Computed values

complex of Rh(C$_{2}$H$_{5}$)$_{3}$ with Zn(C$_{2}$H$_{5}$)Cl formed when Rh(C$_{2}$H$_{5}$)$_{2}$Cl and Zn(C$_{2}$H$_{5}$)$_{2}$ exchange ligands in the gas phase, singlet state / ωB97X-D3(BJ) / d(Zn–Cl) for the bond formed by the reaction 2.28 Å / Zn-Cl Mayer bond order (bond formed by the reaction) 0.65